Calculated properties

| crystal | symmetry | system | method | remark | result |
|---|---|---|---|---|---|
| amorphous In-Ga-Zn oxide (In:Ga:Zn = 1:2:1) | - | Ga atom (bonded to 4 O; 3.73 Å from the defect) at interstitial H (charge -1; as H on metal; nearest metals Zn at 1.8 Å, In at 1.9 Å, Zn at 2.8 Å, Ga at 3.0 Å and Zn at 3.2 Å) | LAK on r2SCAN geometries | such values missed their lab check; a learned potential made the glass; usually not the lowest form at this charge; includes a lasting rearrangement of the glass | quadrupole coupling C_Q of ⁷¹Ga 18.0 MHz |
| reaction Ru(CH2CHCHCH2)(PhEt)* → Ru(CH2CHCHCH)(PhEt)* + H* on Ru(0001) precovered with 0.6 PhEt per nm² | - | 1.59 nm² cell, PhEt: ethylbenzene | rev-vdW-DF2 | this method missed its lab check on clean surfaces' barriers | activation barrier from the adsorbed reactant 0.35 eV; energy of the transition state relative to the gas-phase reactant -2.44 eV |
| the gas-phase reaction CH2CHCHCH2 → CH2CCCH2 + H2 | - | - | optB88-vdW//PBE0-D3(BJ) | the same calculation in ωB97M-V missed its lab check on main-group barriers | activation enthalpy at 298 K (one step) 434.3 kJ/mol |
| wurtzite AlN | P63mc | He(i) diffusion, path: the lowest for long-range travel along one line, charge 0 | HSE | not checked against measurements | migration barrier 1.73 eV; migration volume (positive if pressure raises the barrier) 1.9 Å³; slope of the migration barrier with tensile biaxial strain in the (001) plane -131 meV/%; slope of the migration barrier with tensile strain under uniaxial stress along [100] -46 meV/% |
| bare W(110) surface | - | HfI4 adsorbed on a full inhibitor layer of (dimethylamino)trimethylsilane (bound by SiMe3(NMe2) → SiC5H14N* + ½ H2; 2.0 per nm²), less one molecule per cell,, in-plane cell area 1.48 nm² | r2SCAN+rVV10 | - | shortest distance from the molecule's I to the surface's W 2.84 Å; shortest distance from the molecule's Hf to the surface's W 2.73 Å; height of the precursor's Hf above the undisturbed layer's top heavy atom -2.6 Å; net Bader charge of the adsorbed molecule -0.72 e |
| monoclinic (P21/c) HfO2 with Al on 6.25% of the cation sites, Y on 6.25% of the cation sites and compensating vacancies on 3.12% of the O sites | - | stress-free, one quasi-random Hf28Al2Y2O62 cell | r²SCAN | not checked against measurements; the polar phase is strongly distorted | energy relative to the polar Pca21 phase -49.8 meV per formula unit |
| β-Ga2O3 | C2/m | C(O)-Ge(Ga) complex, q = -1, sites: O (4 Ga at 1.87–2.07 Å) and Ga (4 O at 1.84–1.87 Å) | r²SCAN | such values missed their lab check | initial-state O 1s binding-energy shift from the perfect crystal (mean over 2 atoms 2.3 Å from the defect's centre) 0.12 eV; initial-state O 1s binding-energy shift from the perfect crystal (one atom 2.4 Å from the defect's centre) 0.08 eV; initial-state O 1s binding-energy shift from the perfect crystal (mean over 2 atoms 3.0 Å from the defect's centre) -0.61 eV; initial-state O 1s binding-energy shift from the perfect crystal (mean over 2 atoms 3.1 Å from the defect's centre) -0.58 eV; initial-state O 1s binding-energy shift from the perfect crystal (mean over 2 atoms 3.5 Å from the defect's centre, the lower in value of 2 sorts there) -0.94 eV; initial-state O 1s binding-energy shift from the perfect crystal (one atom 3.5 Å from the defect's centre, the higher in value of 2 sorts there) -0.83 eV |
| one Ga atom on free-standing monolayer 1T-PtS2 with two S vacancies, one in each face and as close as they can be | - | - | HSE06+rVV10 on r2SCAN+rVV10 geometries | not checked against measurements; the empty opening is metastable; leaving the opening costs more | barrier to pass through the sheet from its deepest site 1.27 eV |
| (110)-oriented silicon with hydrogen surface termination outside the reaction site | - | band of the bend of SiH bonded to three Si (the higher in wavenumber of 2 such; 2 modes per cell) at the reacting site after the step Si2H6(g) → SiH3* + SiH3* (at two bonded surface atoms (bare Ge and bare Ge)), 1.3 nm² per periodic cell | r2SCAN+rVV10 | not checked against measurements; this method's intensities are noisy on Si and Ge, and weak ones by twofold or more; the product may have lower forms | infrared intensity (per cell, field normal to the surface) 0.2 km/mol |
| ScCl2 + SiH3Cl abstraction channel of the gas-phase ScCl3 + SiH3 reaction | - | - | transition-state theory with Eckart tunneling on CCSD(T)//ωB97X-D3(BJ) | not checked against measurements; in ωB97M-V at 300 °C it's limited by the products' separation, so only an upper bound; overstated, as the saddle lies below the reactants; its basis overbinds saddles with such heavy atoms, so the barrier is probably too low | log10 of the rate constant in cm³ molecule⁻¹ s⁻¹ (100 °C, high-pressure limit) -18.8; log10 of the rate constant in cm³ molecule⁻¹ s⁻¹ (200 °C, high-pressure limit) -16.9; log10 of the rate constant in cm³ molecule⁻¹ s⁻¹ (300 °C, high-pressure limit) -15.7; log10 of the rate constant in cm³ molecule⁻¹ s⁻¹ (400 °C, high-pressure limit) -14.8 |
| amorphous InGaZnO4 (cooled at 270 K/ps) | - | O atom (bonded to 2 In and 1 Ga at 1.81 to 2.26 Å), defect-free, quenched sample 1 | r2SCAN with semicore states | such values missed their lab check; a learned potential made the glass | quadrupole coupling C_Q of ¹⁷O 5.22 MHz |
| an isolated pair of neutral He and Bi atoms | - | lowest electronic state found, relative to the separate atoms | scalar-relativistic r2SCAN | not checked against measurements | interaction energy (0.1 Å apart) 10046.4 eV; interaction energy (0.125 Å apart) 6831.9 eV; interaction energy (0.15 Å apart) 4854.7 eV; interaction energy (0.2 Å apart) 2710.5 eV; interaction energy (0.25 Å apart) 1687.0 eV; interaction energy (0.3 Å apart) 1125.4 eV |
| gas-phase dissociation nHexNH2 → CH3CH2CH2CH2CH2CH2 + NH2 | - | parent molecule: hexylamine | B2GP-PLYP-D3(BJ)//ωB97X-D3(BJ) | not checked against measurements | bond dissociation energy at 0 K 3.52 eV |
| gaseous CuCl2 | - | name: copper dichloride | ωB97M-V//ωB97X-D3(BJ) | - | vertical ionization energy 11.14 eV |
| an isolated pair of neutral Sc and Pt atoms | - | lowest electronic state found, relative to the separate atoms | scalar-relativistic PBE0 | not checked against measurements; lacks spin-orbit coupling, which matters here | interaction energy (1 Å apart) 141.8 eV; interaction energy (1.1 Å apart) 86.23 eV; interaction energy (1.2 Å apart) 51.83 eV; interaction energy (1.3 Å apart) 30.31 eV; interaction energy (1.4 Å apart) 16.71 eV; interaction energy (1.5 Å apart) 8.113 eV |
| Tl-doped InGaZnO4 (R3m, 11.1% of In sites substituted, 1.4×10²¹ cm⁻³) | - | crystalline, Ga and Zn in distinct layers, ordered neutral dopants, lattice constants fixed at pristine r2SCAN values, SOC neglected | TASK on r2SCAN geometries | the same calculation in HSE06 missed its lab check | calculated change in the band gap on doping (between the host-like band edges) -0.227 eV |
| H_i in a-In-Zn-O (In:Zn = 1:1) | - | independent structural model 1 with 162 atoms | r2SCAN + transition-state theory | a learned potential made the glass; the activation energy is too high, to judge by measurements | log10 of the defect's diffusivity in cm²/s (charge +1, at 100 °C) -16.3; log10 of the defect's diffusivity in cm²/s (charge +1, at 200 °C) -13.2; log10 of the defect's diffusivity in cm²/s (charge +1, at 300 °C) -11.2; log10 of the defect's diffusivity in cm²/s (charge +1, at 400 °C) -9.8 |
| metathesis reaction MoO2Br2 + BCl3 → MoO2BrCl + BBrCl2 in the gas phase | - | - | ωB97M-V//ωB97X-D3(BJ) | - | Eckart tunneling factor at the highest transition state (100 °C) 1; Eckart tunneling factor at the highest transition state (200 °C) 1; Eckart tunneling factor at the highest transition state (300 °C) 1; Eckart tunneling factor at the highest transition state (400 °C) 1 |
| wurtzite AlN doped with 16.7% Y on the cation sites | - | (0001) thin film under +1% biaxial strain, one quasirandom Al40Y8N48 supercell, monodomain state | r2SCAN+rVV10 | not checked against measurements | elastic constant C11 306 GPa; elastic constant C12 130 GPa; elastic constant C13 115 GPa; elastic constant C33 274 GPa; elastic constant C44 101 GPa |
| non-crystalline HfO2 with 6.7 surface OH groups per square nanometer | - | reaction O-H* + AlMe2(OiPr) → O-AlMe(OiPr)* + CH4 (AlMe2(OiPr) = isopropoxodimethylaluminium), 10 Pa gas pressure, 1.19 nm² cell | transition-state theory on r2SCAN+rVV10 | this method missed its lab check on sticking probabilities; includes a rearrangement of the surface; one patch of a glass that a learned potential made; with estimated vibrations | log10 of the prefactor of the reaction from the adsorbed state in s⁻¹ (250 °C) 12.8; log10 of the rate constant of the reaction from the adsorbed state in s⁻¹ (250 °C) 5.0 |
| CH2C(a) → CHC(a) + H(a) on the Al-terminated (001) face of θ-CuAl2 | - | - | rev-vdW-DF2 | this method missed its lab check | activation barrier from the adsorbed reactant 1.43 eV |
| amorphous 1:3:6 indium-gallium-zinc oxide | - | O vacancy holding one H (charge 0; as H on metal; the missing O was bonded to 1 Ga and 3 Zn; nearest metals Ga at 1.8 Å, Zn at 1.9 Å, Zn at 2.4 Å, Zn at 2.7 Å and Ga at 2.9 Å) | LAK on r2SCAN geometries | not checked against measurements; a learned potential made the glass; it may ionize in a larger cell; this form is never the stable one in HSE06 | standard deviation of the whole ESR pattern from In, Ga and H hyperfine splittings 67.8 mT; standard deviation of the whole ESR pattern from In, Ga and H hyperfine splittings (without the nucleus that adds most) 41.0 mT; participation ratio of the spin (as a share of a cell of about 150 atoms) 0.059 |
| monoclinic (P21/c) HfO2 with Mn on 3.12% of the cation sites and compensating vacancies on 1.56% of the O sites | - | stress-free, one quasi-random Hf31MnO63 cell | r2SCAN+rVV10 | not checked against measurements | energy relative to the polar Pca21 phase -44.1 meV per formula unit |
| MoSi2 | I4/mmm | vacancy-mediated Ag diffusion, replacing molybdenum, with a molybdenum-site vacancy as its partner | r²SCAN | - | Bader charge of Ag (at the transition state) -0.35 e; magnetic moment of Ag (at the transition state) 0.0 μB; relaxation volume (at the transition state) 14.5 Å³; shortest Ag-Si distance (at the transition state) 2.56 Å; shortest Ag-Mo distance (at the transition state) 3.04 Å |
| Hf | P63/mmc | O(i) diffusion, fast-diffusion direction, almost isotropic | RPBE + harmonic transition-state theory on rescaled r2SCAN geometries and vibrations | the same calculation in r2SCAN missed its lab check on diffusivities | log10 of the diffusivity in m²/s (100 °C) -31.5; log10 of the diffusivity in m²/s (400 °C) -20.2; log10 of the diffusivity in m²/s (800 °C) -15.0; activation energy of diffusion (Arrhenius slope at 400 °C) 1.88 eV; log10 of the diffusion prefactor D0 in m²/s (400 °C) -6.2 |
| trimethyl(pyrrolidino)silane adsorbed on TiN(111), with a full layer of O in the places of the next N, and H on one O in three | - | coverage 1.08 per nm², intact | vdW-DF2 | not checked against measurements; an idealized termination; at best metastable, as a reacted form is lower in r2SCAN+rVV10 | adsorption energy (negative if bound) -0.62 eV |
| gaseous MoOCl(NMe2) | - | name: chloro(dimethylamido)oxomolybdenum | ωB97M-V//ωB97X-D3(BJ) | - | Mo 4d share of the extra electron's orbital in the relaxed anion 70 %; Mo 5s share of the extra electron's orbital in the relaxed anion 24 %; root-mean-square radius of the extra electron's orbital in the relaxed anion 1.6 Å |
| a free-standing (111) film of 5 cation layers cut from polar orthorhombic (Pca21) Hf0.5Zr0.5O2 | - | polar axis c, Hf and Zr in alternate planes, at +3% biaxial strain, bare | r2SCAN+rVV10 | not checked against measurements; includes the effect of the field from its faces' net charge | excess stress per face along the cell's 7.36 Å edge (positive if tensile) 1.97 N/m; excess stress per face perpendicular to the cell's 7.36 Å edge (positive if tensile) -0.33 N/m; magnitude of the shear excess stress per face along the cell's 7.36 Å edge 0.35 N/m |
| a-GaZnO (Ga:Zn = 1:1) | - | O atom (bonded to 2 Ga and 2 Zn; 2.83 Å from the defect) at an O vacancy (charge 0; the missing O was bonded to 1 Ga and 3 Zn; nearest metals Ga at 1.6 Å, Zn at 1.8 Å, Zn at 2.5 Å, Zn at 2.7 Å and Ga at 3.6 Å) | HSE06 on r2SCAN geometries | such values missed their lab check; a learned potential made the glass | quadrupole coupling C_Q of ¹⁷O 3.72 MHz |
| polar orthorhombic HfO2 (space group Pca2_1) with 3.12% of the cations replaced by Ta and 1.56% of the anions replaced by N | - | fully relaxed, single Hf31TaO63N SQS | LDA | not checked against measurements | lattice constant a 5.180 Å; lattice constant b 4.973 Å; lattice constant c 4.997 Å |
| amorphous In-Ga-Zn oxide (In:Ga:Zn = 10:1:1) | - | In atom (bonded to 6 O; 2.71 Å from the defect) at interstitial H (charge +1; as a hydroxyl; nearest metals In at 2.5 Å, In at 2.6 Å, In at 2.7 Å, In at 2.9 Å and In at 3.1 Å) | LAK on r2SCAN geometries | such values missed their lab check, which had only other elements; a learned potential made the glass; includes a lasting rearrangement of the glass | quadrupole coupling C_Q of ¹¹⁵In -322 MHz |
| amorphous Al2O3 with 7.2 OH per nm² | - | reaction C4H7O2* + H* → nPrCOOH at a full inhibitor layer of butanoic acid (bound by nPrCOOH + OH* → C4H7O2* + H2O; 4.5 per nm²), 1.11 nm² cell | transition-state theory on rev-vdW-DF2//r2SCAN+rVV10 | r2SCAN+rVV10 missed its lab check on layers' densities and losses; one patch of a glass that a learned potential made; the slab has a lower form | Arrhenius activation energy of the forward reaction (250 °C) 1.19 eV; log10 of the rate constant of the forward reaction in s⁻¹ (250 °C) 1.8; log10 of the reverse rate constant in s⁻¹ (250 °C) 10.5 |